Calculated properties

formula; symmetry; method; remark; conduction-band effective mass [m_0]
AgCsC2; P4/mmm; r2SCAN; -; 0.48
KGeTaO5; C2/c; r²SCAN+D3(BJ)-ATM; -; 0.72
PdCaO3; Cmcm; LDA; -; 1.00
InKCl3; R3; r2SCAN; -; 0.61
ZnCsAs; C2/m; PBEsol; doubtful; 0.20
HgBa2Te2F2; P-4m2; HLE17; -; 0.35
Hg4Na4Te3Se; Cm; r2SCAN; -; 0.31
BaSrSeTe; R3m; r2SCAN; -; 0.39